Calculated properties

Na2SiTeO6 (space group R3) / SevenNet-0 (machine-learned potential) (remark: without LO-TO splitting) / maximum zone-center phonon frequency (no LO-TO splitting) 700 1/cm
Ca3Al2Te6 (space group R3) / r2SCAN (remark: without LO-TO splitting) / maximum zone-center phonon frequency (no LO-TO splitting) 332 1/cm
Ga7P3As3Sb (space group R3m), under uniaxial strain of +2.4% in the [0001] direction / PBEsol (remark: without LO-TO splitting) / maximum zone-center phonon frequency (no LO-TO splitting) 353 1/cm
Be4CdS5 (space group I-4m2) / PET-OMAD-S (machine-learned potential) (remark: without LO-TO splitting) / maximum zone-center phonon frequency (no LO-TO splitting) 630 1/cm
aluminum indium nitride (AlInN2) (space group P-4m2), under uniaxial strain of +2% in the [100] direction / r2SCAN (remark: without LO-TO splitting) / maximum zone-center phonon frequency (no LO-TO splitting) 634 1/cm
AcCsSeTe (space group R3m) / HSE06 (remark: without LO-TO splitting) / maximum zone-center phonon frequency (no LO-TO splitting) 131 1/cm
MgSn4Se5 (space group R-3m), +1% biaxial strain in the (0001) plane / PET-OMat-S (machine-learned potential) (remark: without LO-TO splitting) / maximum zone-center phonon frequency (no LO-TO splitting) 223 1/cm
lead zinc copper oxide (Pb4ZnCuO6) (space group C2/m), fixed Ba4ZnCuO6 cell / PBEsol (remark: without LO-TO splitting) / maximum zone-center phonon frequency (no LO-TO splitting) 626 1/cm
cesium gold manganese telluride (CsAuMnTe2) (space group Cmme) / MACE-MPA-0 (machine-learned potential) (remark: not the ground state; without LO-TO splitting) / maximum zone-center phonon frequency (no LO-TO splitting) 197 1/cm
intermetallic LaAuGa6 (space group P4/mmm), +2% biaxial strain parallel to (100), zero out-of-plane strain / PET-OMat-S (machine-learned potential) (remark: without LO-TO splitting) / maximum zone-center phonon frequency (no LO-TO splitting) 226 1/cm
InGeTe2 (space group R-3m) / rev-vdW-DF2 (remark: without LO-TO splitting) / maximum zone-center phonon frequency (no LO-TO splitting) 141 1/cm
Zn2Cd4Se5Te (space group P3m1), pressurized to 1 GPa / PET-OMat-S (machine-learned potential) (remark: without LO-TO splitting) / maximum zone-center phonon frequency (no LO-TO splitting) 213 1/cm